C at the Σ3 STGB (boundary plane (111), tilt axis [11̄0]) in bcc Mo, GB solute coverage = 1.45 atoms nm⁻² by DFT-r2SCAN (remark: this method missed its lab check) => lowest segregation energy E_seg,min with respect to the most stable solute site in bulk Mo (negative if bound) -2.44 eV